{"formula": "Cu(111) (clean surface)", "case": "reaction MoO2Br2 → MoO2Br* + Br*, 0.88 nm² slab cell, gas phase at 10 Pa", "xc": "transition-state theory on r2SCAN+rVV10", "remark": "this method missed its lab check on sticking probabilities; a structure isn't fully relaxed; an unconfirmed saddle; the product can fall back, so it assumes a further step that takes 1 s; with estimated vibrations", "log10 of the net rate per site in s⁻¹ at 150 °C, for this reaction in the absence of competing ones": 4.2, "log10 of the net rate per site in s⁻¹ at 250 °C, for this reaction in the absence of competing ones": 4.0, "log10 of the net rate per site in s⁻¹ at 350 °C, for this reaction in the absence of competing ones": 3.5, "log10 of the net rate per site in s⁻¹ at 450 °C, for this reaction in the absence of competing ones": 1.5}
{"formula": "YAG (Y3Al5O12)", "sg": "Ia-3d", "case": "P on O's site", "xc": "DD-RSH-CAM", "shortest P–Al bond length, q = -1 [Å]": 2.12, "phosphorus displacement from the lattice site in the -1 charge state [Å]": 0.34}
{"formula": "hydroxylated (111) surface of MgO with a bridging OH coverage of 13.1 nm⁻²", "case": "surface Mg atom (bonded to 5 O, and to N of the adsorbate; 1.1 Å below the adsorbate-free surface's top heavy atom; one of 3 alike) beside the adsorbed product of the step OH* + aniline → NHPh* + H2O, adsorption density 1.09 nm⁻²", "xc": "r2SCAN ΔSCF on r2SCAN+rVV10 geometries", "remark": "the product may have lower forms", "Mg 2p3/2 binding energy shift relative to the substrate peak [eV]": 0.12, "initial-state term of ΔEB(Mg 2p3/2) relative to the substrate line [eV]": 0.16, "final-state component of the Mg 2p3/2 CLS (referenced to the substrate line) [eV]": -0.04}
{"formula": "F-terminated α-cristobalite SiO₂(101) (4.9 F nm⁻²)", "case": "etch step (*O)3SiF + CH3F(g) → (*O)2SiF2 + *OCH3 (CH3F breaking the Si-O back bond), lateral cell size: 1.63 nm²", "xc": "r2SCAN+rVV10", "outward dipole moment of the cell with the products adsorbed, relative to the unreacted surface [e Å]": 0.25}
{"formula": "the gas-phase reaction WBr4 + SiH4 → WHBr3 + SiH3Br", "xc": "r2SCAN-D4//PBE0-D3(BJ)", "remark": "not checked against measurements", "enthalpy change of the reaction at 298 K [kJ/mol]": 42.2}
{"formula": "ion-pair production in the gas phase (e + IrO₂(OH)₂ → IrO₂(OH)⁺ + OH⁻ + e)", "xc": "B2GP-PLYP-D3(BJ)//ωB97X-D3(BJ)", "remark": "not checked against measurements; spin-contaminated", "thermodynamic threshold (T = 0 K) [eV]": 10.57}
{"formula": "cyclic adsorbate cyclo[CH₂CH₂CH₂CH₂CH] on a Mo(111) slab", "xc": "r2SCAN+rVV10//rev-vdW-DF2", "remark": "the same calculation in rev-vdW-DF2 missed its lab check", "ΔE_form (ref. CH₄(g) and H₂(g)) [eV]": 3.44}
{"formula": "Hf(MeCp)2Me(OMe) adsorbed on bare Cu2O(111)", "case": "non-dissociative adsorption, θ = 0.81 nm⁻²", "xc": "HSE06-D3//r2SCAN+rVV10", "remark": "not checked against measurements; at best metastable, as a reacted form is lower in r2SCAN+rVV10", "adsorption energy (negative if bound) [eV]": -2.52}
{"formula": "monoclinic (P21/c) HfO2 with Al on 12.5% of the cation sites and compensating vacancies on 3.12% of the O sites, with the dopants clustered on neighbouring sites", "case": "unstrained Hf₂₈Al₄O₆₂ supercell", "xc": "r2SCAN+rVV10", "average clamped static dielectric constant": 16.7, "smallest principal component of the clamped static dielectric tensor": 14.5, "intermediate principal low-frequency dielectric constant at constant strain, ionic plus electronic": 16.5, "largest principal static dielectric constant at fixed strain": 19.1}
{"formula": "slab model of the orthorhombic Pca21 HfO₂ (110) surface (free-standing, 8 cation layers)", "case": "polar axis: c, supercell: 1x2, adsorbates: none", "xc": "one-shot HSE06 on r2SCAN+rVV10 orbitals and geometries", "remark": "not checked against measurements; the k-mesh can miss a band edge", "two-surface average ionization energy (IE) [eV]": 6.61, "electron affinity referenced to the mean vacuum level of the two surfaces [eV]": 1.39, "computed band gap Eg (counting any surface states) [eV]": 5.22}
{"formula": "elementary step CHOH* + * → CH* + OH* on Al-terminated Al₃Ti(110)", "xc": "RPBE//rev-vdW-DF2", "remark": "not checked against measurements", "energy of reaction with all species adsorbed separately [eV]": -1.83}
{"formula": "A-type lanthanum(III) oxide", "case": "Sb(La), charge -2, on the O site with 4 La at 2.37 to 2.45 Å, atom: Sb with 3 O at 2.17 to 2.30 Å, part of the defect", "xc": "r2SCAN ΔSCF", "remark": "such values missed their lab check, which had only other elements", "Sb 3d BE shift referenced to the antimony-on-lanthanum defect with charge +2 [eV]": -2.19, "initial-state Sb 3d binding-energy shift with respect to the Sb_La defect with charge +2 [eV]": -1.88, "final-state contribution to the Sb 3d core-level shift relative to Sb on the La site in charge state +2 [eV]": -0.31}